formula, symmetry, functional, remark, bulk modulus K [GPa]
Ta₃W₅, Im3̄m, LDA, -, 291
PtPd₆Cu, Fm3̄m, SevenNet-l3i5 (machine-learned potential), -, 168
Au₃Co₂NiO₆, C2/m, SevenNet-l3i5 (machine-learned potential), not the ground state, 154
CaMg₂PAs, P3m1, r2SCAN, -, 59
LiBiSSe, R3m, PBEsol, -, 44
Na₂HgSnSe₄, I4̄, PBEsol, -, 24
Ga₂AlNAs₂, Cm, PBEsol, -, 90
CaRhP, P6₃/mmc, HSE06, -, 99
ordered AlP₀.₅As₀.₅, P2₁/m, LDA, -, 74
WHfVO₆, P312, PET-OMat-S (machine-learned potential), not the ground state, 209
Ti3Mo5, Fmmm, PBEsol, -, 212
InGaB₂Sb₄, Amm2, PET-MAD-S 1.6 (machine-learned potential), -, 65